Simulation summary

With AM05, we obtain for tetragonal BaRuGa3 (space group I4mm, no. 107) an electronic density of states near the Fermi level (within about 0.2 eV) of 0.605 states/eV per atom. Calculations on Pd<sub>2</sub>Si (space group Fm-3m) with r2SCAN+rVV10 yield an electronic density of states near the Fermi level (within about 0.2 eV) of 0.468 states/eV per atom and a mean Fermi velocity ⟨v<sub>F</sub>⟩ of 6.838 10⁵ m/s. Calculations on ordered Sn<sub>2.5</sub>Ge<sub>0.5</sub>C<sub>2</sub> (space group Cm) with DFT (r2SCAN) yield an electronic density of states near the Fermi level (within about 0.2 eV) of 0.041 states/eV per atom. With DFT (PBEsol), we obtain for TaTi3CN3 (space group P-6m2) (remark: doubtful) an electronic density of states near the Fermi level (within about 0.2 eV) of 0.482 states/eV per atom. Calculations on ordered W<sub>0.625</sub>Mo<sub>0.375</sub> (space group Pm) with DFT (LDA) yield an electronic density of states near the Fermi level (within about 0.2 eV) of 0.468 states/eV per atom. Calculations on W<sub>3</sub>IrPt<sub>2</sub> (space group P4/mmm) (constrained to the Nb<sub>3</sub>IrPt<sub>2</sub> lattice) with SCAN yield an electronic density of states near the Fermi level (within about 0.2 eV) of 0.679 states/eV per atom. With AM05, we obtain for HfTaNb (space group I4mm) an electronic density of states near the Fermi level (within about 0.2 eV) of 1.406 states/eV per atom and a mean Fermi velocity ⟨v<sub>F</sub>⟩ of 3.614 10⁵ m/s. Calculations on Ga<sub>2</sub>AlPN<sub>2</sub> (space group Imm2) with OFR2 yield an electronic density of states near the Fermi level (within about 0.2 eV) of 0.043 states/eV per atom. Calculations on Cu<sub>2</sub>NiSiSe<sub>2</sub>Te<sub>2</sub> (space group C2) with mBEEF yield an electronic density of states near the Fermi level (within about 0.2 eV) of 0.713 states/eV per atom. Calculations on CuSn<sub>2</sub> (space group Fm-3m) with hybrid DFT (HSE06) (remark: doubtful) yield an electronic density of states near the Fermi level (within about 0.2 eV) of 0.441 states/eV per atom and a mean Fermi velocity ⟨v<sub>F</sub>⟩ of 11.78 10⁵ m/s. Calculations on AgNi<sub>2</sub>Cu<sub>3</sub> (space group P6/mmm) with HSE12s (remark: doubtful: the k-mesh, or the interpolation on it, may be too coarse) yield an electronic density of states near the Fermi level (within about 0.2 eV) of 0.320 states/eV per atom. Calculations on Ca<sub>2</sub>AuMg (space group P4/mmm) with DFT (PBEsol) yield an electronic density of states near the Fermi level (within about 0.2 eV) of 0.795 states/eV per atom, a mean Fermi velocity ⟨v<sub>F</sub>⟩ of 4.850 10⁵ m/s, a Hill shear modulus of 18.16 GPa, an E<sub>Hill</sub> of 47.08 GPa, a C<sub>11</sub> of 62.08 GPa and a C<sub>12</sub> of 18.07 GPa. With DFT (PBEsol), we obtain for MnAuNi (space group I4mm) (remark: not the ground state) an electronic density of states near the Fermi level (within about 0.2 eV) of 0.770 states/eV per atom, a mean Fermi velocity ⟨v<sub>F</sub>⟩ of 3.259 10⁵ m/s, a spin polarisation near the Fermi level of -4.93 %, a C<sub>11</sub> of 158.5 GPa, a C<sub>12</sub> of 186.4 GPa and a C<sub>13</sub> of 147.1 GPa. With DFT (r2SCAN), we obtain for PdCu (space group C2/m) (on the lattice of PdAu) an electronic density of states near the Fermi level (within about 0.2 eV) of 0.554 states/eV per atom and a mean Fermi velocity ⟨v<sub>F</sub>⟩ of 4.326 10⁵ m/s. Calculations on PbSi<sub>3</sub> (space group P-4m2) with DFT (r2SCAN) yield an electronic density of states near the Fermi level (within about 0.2 eV) of 0.042 states/eV per atom. With DFT (PBEsol), we obtain for MoNiAl<sub>2</sub> (space group Fm-3m) an electronic density of states near the Fermi level (within about 0.2 eV) of 0.857 states/eV per atom, a mean Fermi velocity ⟨v<sub>F</sub>⟩ of 4.004 10⁵ m/s, an intraband plasma frequency ω<sub>p</sub> (isotropic average) of 5.625 eV and a (ρλ)_avg over directions of 6.973 10⁻¹⁶ Ω m². With r2SCAN+D3(BJ)-ATM, we obtain for LaGa<sub>2</sub>Ge<sub>2</sub> (space group I4/mmm) an electronic density of states near the Fermi level (within about 0.2 eV) of 0.345 states/eV per atom. Calculations on Mg6SnAl (space group P4/mmm) with DFT (PBEsol) (remark: doubtful: the k-mesh, or the interpolation on it, may be too coarse) yield an electronic density of states near the Fermi level (within about 0.2 eV) of 0.423 states/eV per atom. With vdW-DF2, we obtain for IrRu (space group Pm-3m) an electronic density of states near the Fermi level (within about 0.2 eV) of 1.751 states/eV per atom, a mean Fermi velocity ⟨v<sub>F</sub>⟩ of 3.804 10⁵ m/s, a spin polarisation near the Fermi level of -11.66 % and a maximum local spin moment of 0.938 μB. With DFT (PBEsol), we obtain for LaPt<sub>3</sub>P (space group P4mm) an electronic density of states near the Fermi level (within about 0.2 eV) of 0.548 states/eV per atom, a Hill shear modulus of 69.06 GPa, an E<sub>Hill</sub> of 183.3 GPa, a C<sub>11</sub> of 243.2 GPa, a C<sub>12</sub> of 131.2 GPa and a C<sub>13</sub> of 138.2 GPa. With optB88-vdW, we obtain for NiPdGaAl (space group F-43m) an electronic density of states near the Fermi level (within about 0.2 eV) of 0.384 states/eV per atom and a mean Fermi velocity ⟨v<sub>F</sub>⟩ of 8.364 10⁵ m/s. Calculations on ordered Hf<sub>0.5</sub>Zr<sub>0.5</sub>Se<sub>1.5</sub>Te<sub>0.5</sub> (space group P3m1) (+2% isotropic strain within the (0001) plane) with LDA+SOC yield an electronic density of states near the Fermi level (within about 0.2 eV) of 0.201 states/eV per atom. Calculations on TaNi<sub>6</sub>Sn (space group P4/mmm) (constrained to the TaPt<sub>6</sub>Sn lattice) with hybrid DFT (HSE06) yield an electronic density of states near the Fermi level (within about 0.2 eV) of 0.535 states/eV per atom. Calculations on RuB (space group I4<sub>1</sub>md) with MN15-L yield an electronic density of states near the Fermi level (within about 0.2 eV) of 0.586 states/eV per atom and a mean Fermi velocity ⟨v<sub>F</sub>⟩ of 3.360 10⁵ m/s. With hybrid DFT (HSE06), we obtain for AgSnBi (space group F-43m) an electronic density of states near the Fermi level (within about 0.2 eV) of 0.294 states/eV per atom, a mean Fermi velocity ⟨v<sub>F</sub>⟩ of 6.351 10⁵ m/s, a C<sub>11</sub> of 77.11 GPa, a C<sub>12</sub> of 48.18 GPa and a C<sub>44</sub> of -2.50 GPa. With hybrid DFT (HSE06), we obtain for AuAg (space group Pmmn) an electronic density of states near the Fermi level (within about 0.2 eV) of 0.257 states/eV per atom. Calculations on Mo<sub>4</sub>C<sub>3</sub>Si (space group Pmm2) with DFT (PBEsol) yield an electronic density of states near the Fermi level (within about 0.2 eV) of 0.344 states/eV per atom. Calculations on ordered In<sub>0.5</sub>Ga<sub>0.5</sub>Sb (space group Pmm2) with DFT (PBEsol) yield an electronic density of states near the Fermi level (within about 0.2 eV) of 0.394 states/eV per atom and a mean Fermi velocity ⟨v<sub>F</sub>⟩ of 10.05 10⁵ m/s. Calculations on L12 MnNi<sub>3</sub> (space group Pm-3m) (+0.8% isotropic strain within the (001) plane) with DFT (PBEsol) yield an electronic density of states near the Fermi level (within about 0.2 eV) of 1.130 states/eV per atom, a mean Fermi velocity ⟨v<sub>F</sub>⟩ of 2.398 10⁵ m/s, a spin polarisation near the Fermi level of 13.32 %, a maximum local spin moment of 3.071 μB, an E(ε) − E(0) of 1.098 meV atom⁻¹ and a mean in-plane stress (negative in compression) of 2.058 GPa. In the lab, unstrained MnNi3 (Cu3Au type, ordered, Pm-3m) shows an ordered moment of 3.18 μB (for Mn, 298 K, neutron diffraction). Calculations on SrAgCu<sub>2</sub> (space group R-3m) with DFT (r2SCAN) yield an electronic density of states near the Fermi level (within about 0.2 eV) of 0.369 states/eV per atom, a mean Fermi velocity ⟨v<sub>F</sub>⟩ of 7.385 10⁵ m/s, an intraband plasma frequency ω<sub>p</sub> (isotropic average) of 5.371 eV, an ω<sub>p</sub> (basal plane) of 6.140 eV, an unscreened plasma frequency along c of 3.339 eV and a (ρλ)_avg over directions of 14.43 10⁻¹⁶ Ω m². Calculations on BaAlAgGe<sub>2</sub> (space group I-4m2) (constrained to the BaMgAgGe<sub>2</sub> lattice) with HISS+SOC yield an electronic density of states near the Fermi level (within about 0.2 eV) of 0.199 states/eV per atom. With hybrid DFT (HSE06), we obtain for SnGe (space group P63mc) (+0.5% uniaxial strain along [0001]) an electronic density of states near the Fermi level (within about 0.2 eV) of 0.007 states/eV per atom.